Simulation summary

initially bare Rh(100), after adsorbing 20.9 Cl per nm², 1.15 nm² cell by r²SCAN+rVV10 (remark: a rebuilt layer, which a real surface needn't reach; its electronic state is in doubt; r2SCAN+rVV10's magnetism here may be an artefact) → mean Bader atomic charge q_B of added Cl bonded to 3 neighboring Rh, one or more of them over 0.6 Å higher than the Cl -0.39 e, mean Cl–Rh bond distance for added Cl coordinated to 3 Rh and lying more than 0.6 Å below at least one of them 2.440 angstrom
reaction MoH2(EtCp)2* → MoH2(cyclo[C(CHCH3)CHCHCHCH])(EtCp)* + H* on Mo(110) by harmonic transition-state theory on r²SCAN+rVV10//rev-vdW-DF2 (remark: the same calculation in rev-vdW-DF2 missed its lab check on barriers; an adsorbate's ring lies on the surface, and has nearly left its metal; it probably has a faster way to split) → log10(k_f/s⁻¹) at 200 °C 10.7, log10(k_f/s⁻¹) at 300 °C 11.1, log10(k_f/s⁻¹) at 400 °C 11.3, common logarithm of the rate constant of the back reaction in s⁻¹ per site, at 300 °C and unit coverages 2.7
amorphous In-Ga-Zn-O (In:Ga:Zn = 5:1:3), Zn atom (neighbours O at 1.87, 1.87 and 1.98 Å; nearest metal In at 3.12 Å; 2.34 Å from the defect) at an O vacancy (charge +2; the missing O was bonded to 1 In and 3 Zn; nearest metals Zn at 2.2 Å, In at 2.2 Å, Zn at 2.3 Å, Zn at 2.3 Å and In at 2.8 Å) by LAK on r²SCAN geometries (remark: such values missed their lab check; a learned potential made the glass) → ⁶⁷Zn quadrupolar coupling constant C_Q 50.2 MHz, EFG asymmetry parameter η 0.55
α-alumina in R-3c, complex of hydrogen at an interstitial site and calcium on the aluminum site, energetically preferred configuration in each charge state by DD-r²SCAN (remark: not checked against measurements) → E(+1/0) - E_VBM 1.68 eV, pressure coefficient of ε(+1/0) − E_V 2 meV/GPa, pressure coefficient of E_C − ε(+1/0) 48 meV/GPa
the reaction Si3H8* → SiH3SiHSiH3* + H* on Si-terminated NbSi2(10-12) precovered with 6.5 Br per nm², 1.53 nm² cell by harmonic transition-state theory on r²SCAN+rVV10//rev-vdW-DF2 (remark: the same calculation in rev-vdW-DF2 missed its lab check on clean surfaces' barriers; the surface itself rearranges; the layer rearranges into a higher form than its reference, and a lower one may exist; an adsorbed state may be short-lived; the barrier may be far too high, as the top wasn't joined to the reactant; getting through the layer probably has a higher barrier; no saddle, as the path falls straight to the products) → common logarithm of the rate constant of the back reaction in s⁻¹ per site, at 300 °C and unit coverages 3.6
amorphous Ga-Zn-O with Ga:Zn = 1:2, O atom (bonded to 3 Zn; 3.71 Å from the defect) at interstitial H (charge +1; as a hydroxyl; nearest metals Zn at 2.4 Å, Zn at 2.5 Å, Zn at 2.6 Å, Zn at 3.2 Å and Zn at 3.2 Å) by r2SCAN (remark: such values missed their lab check; a learned potential made the glass) → ¹⁷O quadrupolar coupling constant C_Q 3.67 MHz, EFG asymmetry parameter η 0.55
perovskite-structured BaTiO3, (110) layer biaxially strained by 0%, R3m space group, pseudocubic a axis no longer than b by r²SCAN+rVV10 (remark: this method missed its lab check; the cell is polar, so this may be a frozen ferroelectric's response; r2SCAN+rVV10 missed a lab check of how strain shifts anatase's soft mode) → a-axis soft-mode contribution normalized to the a-axis ionic dielectric constant 0.22, soft-mode fraction of the ionic dielectric constant along b 0.22
reaction Pt(CH2CHCH2)2* → Pt(CH2CHCH2)(CH2CHCH)* + H* on Si-terminated PtSi(011) (axes b < a < c) precovered with 3.8 CH3 per nm², lateral cell area: 1.58 nm² by harmonic transition-state theory on rev-vdW-DF2 (remark: this method missed its lab check on clean surfaces' barriers; the layer rearranges into a higher form than its reference, and a lower one may exist; the barrier may be too high, as the path starts above the reactants' lowest state; the barrier may be too low, as DFT didn't follow the whole path; may be too fast, as any rise to the separated fragments isn't counted) → log10(k_f/s⁻¹) at 200 °C -0.1, log10(k_f/s⁻¹) at 300 °C 2.3, log10(k_f/s⁻¹) at 400 °C 3.9
aniline adsorbed on Ge(100)-(2×1), with one SH and one H on each dimer, and every SH on the same side of the row, intact molecule, surface coverage 0.78 nm^-2 by HSE06-D3//r²SCAN+rVV10 (remark: not checked against measurements) → E_ad (negative values indicate attraction to the surface) -0.73 eV
vacuum-separated HfO2 (-111) slab containing 6 cation layers and constructed from the monoclinic structure (space group P21/c), with 2 H2O taken up on each face, doped with 2 N for O and 1 O vacancy per 44 Å² cell, dopants in the outermost cation layer by PBEsol on r²SCAN+rVV10 geometries (remark: not checked against measurements) → energy of solution of nitrogen from NH3, releasing H2O 1.099 eV per N
bond-breaking step CH3CH2OH* → CH3CH2O* + H* on chlorine-precovered iridium (111), 7.8 Cl nm⁻², lateral cell area: 1.03 nm² by RPBE//rev-vdW-DF2 (remark: the layer rearranges into a higher form than its reference, and a lower one may exist; the search may have missed a lower arrangement of the layer) → reverse E_a relative to isolated adsorbed products 0.42 eV, transition-state energy referenced to the vapour-phase reactant 1.89 eV, change in apparent activation energy relative to the clean surface, both measured from the gas phase 1.11 eV
the gas-phase ligand exchange Ti(CH3)3F + Al(CH3)3 → Ti(CH3)4 + Al(CH3)2F by collision-limit rate theory on PBE0-D3(BJ)//ωB97X-D3(BJ) (remark: not checked against measurements; no saddle was found, and the real rate may be far lower) → log10 of an upper limit on the rate constant (cm³ molecule⁻¹ s⁻¹) at 100 °C in the high-pressure limit -14.1, log10 of an upper limit on the rate constant (cm³ molecule⁻¹ s⁻¹) at 200 °C in the high-pressure limit -13.1, log10 of an upper limit on the rate constant (cm³ molecule⁻¹ s⁻¹) at 300 °C in the high-pressure limit -12.4, log10 of an upper limit on the rate constant (cm³ molecule⁻¹ s⁻¹) at 400 °C in the high-pressure limit -11.9